{"compound": "ordered ZnSe₀.₅S₀.₅", "space_group": "Cm", "method": "HSE06 hybrid DFT", "remark": "doubtful: it includes the strain energy of another functional's geometry", "energy of mixing ΔE_mix (reference states: ZnS and ZnSe, both in space group P63mc) [meV/atom]": 5.622}